Computed values

With DD-r²SCANH with spin-orbit coupling, we obtain for BaAl2Si2O8 in P-3 an energy by which the lowest direct gap exceeds the band gap with the DD-r2SCANH functional of 0.19 eV.
Calculations on LaBiO3 in R3c, No. 161 with DD-r²SCANH with spin-orbit coupling yield an energy by which the lowest direct gap exceeds the band gap with the DD-r2SCANH functional of 0.07 eV.